According to LDA, Sr₅Ti₄O₁₃ in the Ruddlesden-Popper structure with 1 substitutional Zr on the Ti sublattice per 2-formula-unit cell (stress-free, space group C2, the ideal Ruddlesden-Popper cell's axes a ≤ b, single domain at 0 K and fixed strain) (remark: the same calculation in r2SCAN+rVV10 missed its lab check; functionals disagree on whether it's polar) has a permittivity between fields of ±1 MV/cm (along b) of 130, a polarization induced by 1 MV/cm (along b) of 11.46 μC/cm² and an energy density stored at 1 MV/cm (along b) of 4.69 J/cm³.
According to r2SCAN+rVV10 with PBEsol's Born charges and ε∞, rutile TiO2 with 3 Ta for Ti and 1 Li for Ti in 16 formula units (lowest arrangement found, stress-free, space group Cm, the ideal rutile cell's axes a ≤ b, single domain at 0 K and fixed strain) (remark: this method missed its lab check; the rutile cell can't hold a distortion that may lower it; functionals disagree on how polar it is; the cell is polar, so this may be a frozen ferroelectric's response; undoped rutile TiO2 comes out much too soft) has a permittivity between fields of ±1 MV/cm (along b) of 147, a polarization induced by 1 MV/cm (along b, in the stiffer sense) of 12.73 μC/cm², an energy density stored at 1 MV/cm (along b, in the stiffer sense) of 5.83 J/cm³, a polarization induced by 1 MV/cm (along b, in the softer sense) of 13.04 μC/cm² and an energy density stored at 1 MV/cm (along b, in the softer sense) of 5.93 J/cm³.
According to LDA, perovskite BiAlO3 (stress-free, space group R3c, pseudocubic axes a ≤ b ≤ c, single domain at 0 K and fixed strain) (remark: not checked against measurements; the cell is polar, so this may be a frozen ferroelectric's response) has a permittivity between fields of ±1 MV/cm (along b) of 55.5, a polarization induced by 1 MV/cm (along b, in the stiffer sense) of 4.47 μC/cm², an energy density stored at 1 MV/cm (along b, in the stiffer sense) of 2.18 J/cm³, a polarization induced by 1 MV/cm (along b, in the softer sense) of 5.17 μC/cm² and an energy density stored at 1 MV/cm (along b, in the softer sense) of 2.66 J/cm³.
At the LDA level, the perovskite polymorph of KNbO₃ ((111) film, ε_biax = +2%, Cm, pseudocubic axes ordered a ≤ b ≤ c, single domain, T = 0 K, constant strain) (remark: the same calculation in r2SCAN+rVV10 missed its lab check; the cell is polar, so this may be a frozen ferroelectric's response) shows a permittivity between fields of ±1 MV/cm (normal to the film) of 47.8, a polarization induced by 1 MV/cm (normal to the film, in the stiffer sense) of 4.11 μC/cm² and an energy density stored at 1 MV/cm (normal to the film, in the stiffer sense) of 2.08 J/cm³.
According to r2SCAN+rVV10 with PBEsol's Born charges and ε∞, the 8-formula-unit SrZrO₃ perovskite supercell with 1 Sc substituted for Zr and 1 F for O (minimum-energy configuration among those sampled, fully optimized, P1 symmetry, a ≤ b ≤ c in pseudocubic notation, monodomain, clamped-cell response at 0 K) (remark: not checked against measurements; the cell is polar, so this may be a frozen ferroelectric's response) has a permittivity between fields of ±1 MV/cm (along c) of 32.2, a polarization induced by 1 MV/cm (along c, in the stiffer sense) of 2.76 μC/cm², an energy density stored at 1 MV/cm (along c, in the stiffer sense) of 1.37 J/cm³, a polarization induced by 1 MV/cm (along c, in the softer sense) of 2.77 μC/cm² and an energy density stored at 1 MV/cm (along c, in the softer sense) of 1.38 J/cm³.
At the PBEsol level, the 8-formula-unit SrTiO₃ perovskite supercell with 2 Ba substituted for Sr and 2 Hf for Ti (one SQS cell, fully relaxed to zero stress, Cc symmetry, pseudocubic axes with a ≤ b ≤ c, single domain at 0 K, constant strain) (remark: the same calculation in r2SCAN+rVV10 missed its lab check; seems to include a switch that may be irreversible; the cell is polar, so this may be a frozen ferroelectric's response; omits the quantum motion that keeps real SrTiO3 non-polar) shows a permittivity between fields of ±1 MV/cm (along b) of 163, a polarization induced by 1 MV/cm (along b, in the stiffer sense) of 5.65 μC/cm², an energy density stored at 1 MV/cm (along b, in the stiffer sense) of 2.63 J/cm³, a polarization induced by 1 MV/cm (along b, in the softer sense) of 22.96 μC/cm² and an energy density stored at 1 MV/cm (along b, in the softer sense) of 7.50 J/cm³.
At the PBEsol level, perovskite BaZrO3 with 1 Y for Zr and 1 F for O in 8 formula units (lowest arrangement found, stress-free, space group Cm, pseudocubic axes a ≤ b ≤ c, single domain at 0 K and fixed strain) (remark: not checked against measurements; the cell is polar, so this may be a frozen ferroelectric's response) shows a permittivity between fields of ±1 MV/cm (along a) of 53.8, a polarization induced by 1 MV/cm (along a, in the stiffer sense) of 4.65 μC/cm², an energy density stored at 1 MV/cm (along a, in the stiffer sense) of 2.30 J/cm³, a polarization induced by 1 MV/cm (along a, in the softer sense) of 4.71 μC/cm² and an energy density stored at 1 MV/cm (along a, in the softer sense) of 2.34 J/cm³.
At the r2SCAN+rVV10 with PBEsol's Born charges and ε∞ level, anatase-phase TiO₂ in which 2 In and 1 Mo replace Ti atoms in a cell of 16 formula units (lowest-energy configuration found, relaxed to zero stress, space group C2, parent anatase axes with a ≤ b, single domain at 0 K and constant strain) (remark: this method missed its lab check; functionals disagree on whether it's polar; seems to include a switch that may be irreversible; the cell is polar, so this may be a frozen ferroelectric's response) shows a permittivity between fields of ±1 MV/cm (along b) of 77.1, a polarization induced by 1 MV/cm (along b, in the stiffer sense) of 4.66 μC/cm², an energy density stored at 1 MV/cm (along b, in the stiffer sense) of 2.25 J/cm³, a polarization induced by 1 MV/cm (along b, in the softer sense) of 8.82 μC/cm² and an energy density stored at 1 MV/cm (along b, in the softer sense) of 2.39 J/cm³.
According to LDA, anatase-phase TiO₂ in which 2 In and 1 W replace Ti atoms in a cell of 16 formula units (lowest-energy configuration found, relaxed to zero stress, space group C2, parent anatase axes with a ≤ b, single domain at 0 K and constant strain) (remark: the same calculation in r2SCAN+rVV10 missed its lab check; the cell is polar, so this may be a frozen ferroelectric's response) has a permittivity between fields of ±1 MV/cm (along b) of 69.5, a polarization induced by 1 MV/cm (along b, in the stiffer sense) of 4.72 μC/cm², an energy density stored at 1 MV/cm (along b, in the stiffer sense) of 2.15 J/cm³, a polarization induced by 1 MV/cm (along b, in the softer sense) of 7.42 μC/cm² and an energy density stored at 1 MV/cm (along b, in the softer sense) of 2.26 J/cm³.
According to r2SCAN+rVV10 with PBEsol's Born charges and ε∞, perovskite-phase CaTiO₃ with 1 scandium and 1 tantalum co-substituted for titanium in every 8 formula units (minimum-energy configuration among those sampled, fully optimized, P1 symmetry, a ≤ b ≤ c in pseudocubic notation, monodomain, clamped-cell response at 0 K) (remark: this method missed its lab check; functionals disagree on how polar it is; the cell is polar, so this may be a frozen ferroelectric's response; r2SCAN+rVV10 overestimates undoped CaTiO3's permittivity) has a permittivity between fields of ±1 MV/cm (along a) of 130, a polarization induced by 1 MV/cm (along a, in the stiffer sense) of 8.33 μC/cm², an energy density stored at 1 MV/cm (along a, in the stiffer sense) of 3.76 J/cm³, a polarization induced by 1 MV/cm (along a, in the softer sense) of 14.51 μC/cm² and an energy density stored at 1 MV/cm (along a, in the softer sense) of 5.44 J/cm³.